Computed values

cubic antiperovskite Ca3AsN | r²SCAN+rVV10 | magnetization M: 0.0 μ_B/atom
BiNbO3 (P-1) | r²SCAN+rVV10 | average volume per atom: 16 Å³ per atom
Fe12SrCs2O20 (Fm-3, cubic) | r²SCAN+U | energy gain of the lowest magnetic state found (collinear or noncollinear) over the trial's own order: 11.6 meV per magnetic atom | non-collinear energy gain ΔE at fixed cell and atomic positions: 15.4 meV per magnetic atom | angle between the nearest non-collinear spins: 130 deg | stabilisation energy of non-collinear magnetic order with respect to the lowest-energy collinear order: 11.6 meV per magnetic atom | energy gain of noncoplanar order over the lowest coplanar or collinear state: 4.1 meV per magnetic atom | ΔE = E(FM) − E(lowest order, noncollinear included): 306 meV per magnetic atom
Ni4Co3H3 (R-3m, rhombohedral) | DFT-r2SCAN | average volume per atom: 8 Å³ per atom
LaW2As5 (P21/c) | r²SCAN+rVV10 | magnetization M: 0.0 μ_B/atom
NbYO3 (P-1, triclinic) | DFT-r2SCAN | mass density: 5.91 g/cc | decomposition energy (negative if stable): 221 meV atom⁻¹ | crystal binding energy relative to isolated atoms: 6.88 eV per atom
WMn2B2C (Cmmm), (111) surface | DFT-r2SCAN | specific surface energy: 1.9 J m-2
Co9MnZr2Lu4Si2 (P-3m1, trigonal) | DFT-r2SCAN | formation energy: -0.3 eV per atom
Pt2Ni2Fe (P4/m, tetragonal) | DFT-r2SCAN | max. atomic moment: 3.36 μB | μ_0M: 1.02 T | magnitude of the spin polarization at the Fermi level: 66 % | energy gain of the FM state over the most stable alternative spin configuration: 38 meV per magnetic atom
CO2 (Pbcn, orthorhombic) | DFT-HSE06 | theoretical smallest direct gap: 8.42 eV
Mo5Cr2InO12 (R3, rhombohedral) | r²SCAN+U | average volume per atom: 12 Å³ per atom
BiK18P5 (P-6m2, hexagonal) | r²SCAN+rVV10 | mass density: 2.06 g/cc | decomposition energy (negative if stable): 11 meV atom⁻¹ | crystal binding energy relative to isolated atoms: 1.92 eV per atom
GaCuLa2O6 (R32, rhombohedral) | r²SCAN+U | K_0: 178 GPa
VCo2O6 (P-31m, trigonal) | DFT-r2SCAN | K_0: 276 GPa
Cd3Pr (Fm-3m, cubic) | DFT-PBEsol | K_0: 66 GPa
MnBiO3 (P2_1/c, monoclinic) | r²SCAN+U | K_0: 85 GPa
Cu5LaSi (I4/mcm, tetragonal) | DFT-r2SCAN | magnetization M: 0.0 μ_B/atom
Be2MnO3 (Pna21) | r²SCAN+U | average volume per atom: 9 Å³ per atom
FeMn3Ge3 (Pm, monoclinic) | DFT-r2SCAN | magnetization M: 1.7 μ_B/atom
SnZnCaN2 (P4/nmm, tetragonal) | DFT-r2SCAN | formation energy: -0.3 eV per atom
SrIF (P4/nmm) | r²SCAN+rVV10 | formation energy: -3.2 eV per atom
AgCu3PO2 (P3m1, trigonal) | r²SCAN+rVV10 | average volume per atom: 12 Å³ per atom
VOsNa2O6 (C2/m, monoclinic) | DFT-HSE06 | formation energy: -1.7 eV per atom
BaSO4 (I-4, tetragonal), (312)-oriented surface | DFT-r2SCAN | specific surface energy: 0.5 J m-2